amorphous InGaZnO4, Ga atom (bonded to 5 O; 3.85 Å from the defect) at an O vacancy holding one H (charge -1; as H on metal; the missing O was bonded to 3 In and 1 Zn; nearest metals Zn at 1.7 Å, In at 2.0 Å, In at 2.3 Å, In at 2.3 Å and Zn at 3.0 Å); DFT-r2SCAN (remark: such values missed their lab check; a learned potential made the glass; it may ionize in a larger cell; metals trap two of the electrons, and in HSE06 such forms are almost never as stable as charge +1); quadrupole coupling C_Q of ⁷¹Ga: -7.5 MHz; field-gradient asymmetry η: 0.39